Computed values

Within r2SCAN ΔSCF on r2SCAN+rVV10 geometries, a surface O atom (bonded to Si, and to Si of the adsorbate; 0.3 Å below the adsorbate-free surface's top heavy atom) beside the adsorbed product of the step O-SiMe3* + SiH2Cl2 → O-SiH2Cl* + SiMe3Cl (earlier: SiMe3(NMe2) binds at O-H and loses NMe2 as HNMe2) on SiO2(101) (α-cristobalite, single SiOH: 4.9 nm⁻²) (surface coverage 0.61 nm⁻²) (remark: its lab check passed, but had no case like this; the product may have lower forms) is found to have an O 1s BE (vs. E_vac of the adsorbate-free surface, one-point calibration to experiment) of 538.22 eV, an O 1s CLS relative to the substrate component of 0.24 eV, an O 1s XPS shift due to initial-state effects, measured from the substrate's own peak of 0.23 eV and a relaxation contribution to the O 1s chemical shift with respect to the substrate peak of 0.01 eV. A surface O atom (bonded to 3 Hf; 1.7 Å below the surface's top heavy atom; one of 3 alike) of hydroxylated monoclinic HfO2(-111) surface (2.3 terminal OH/nm², 2.3 bridging OH/nm²) was studied in HSE06 ΔSCF on r2SCAN+rVV10 geometries (remark: its lab check passed, but had no case like this), where its O 1s ionization potential (IP, relative to vacuum, aligned to one experimental line) equals 535.10 eV and its O 1s CLS relative to the substrate component equals -0.09 eV. A surface O atom (bonded to 2 Al, and to Mo of the adsorbate; 0.1 Å below the adsorbate-free surface's top heavy atom; one of 2 alike) beside the adsorbed product of the step O-H* + O-MoF5* → (O)2MoF4* + HF (earlier: MoF6 binds at O-H and loses F as HF) on hydroxylated α-Al2O3(0001), with 15.3 bridging OH per nm² (coverage 0.73 per nm²) was studied in HSE06 ΔSCF on r2SCAN+rVV10 geometries (remark: its lab check passed, but had no case like this; the product may have lower forms), where its O 1s BE (vs. E_vac of the adsorbate-free surface, one-point calibration to experiment) equals 534.73 eV and its O 1s CLS relative to the substrate component equals 0.58 eV. An O atom (bonded to N, and to Ir of the surface) of intact adsorbed N2O on bare Ir(111) (coverage 0.98 per nm²) was studied in PBEsol ΔSCF on r2SCAN+rVV10 geometries (remark: at best metastable, as a reacted form is lower), where its O 1s core-level binding energy (CLBE, Fermi-level reference, aligned to one measured peak) equals 530.63 eV. Within PBEsol ΔSCF on r2SCAN+rVV10 geometries, an O atom (bonded to C, and to Ti of the surface) of intact adsorbed benzaldehyde on TiN(111), with a full layer of O in the places of the next N, and H on one O in three (coverage 1.08 per nm²) (remark: its lab check passed, but had no case like this; an idealized termination; a bond of the surface opens) is found to have an O 1s core-level binding energy (CLBE, Fermi-level reference, aligned to one measured peak) of 531.18 eV.